Calculated properties

| compound | space group | method | remark | maximum eigenvalue of the hole effective-mass tensor [m_0] |
|---|---|---|---|---|
| gallium(III) sulfide | P6$_3$cm | r2SCAN+rVV10 | or more | 50 |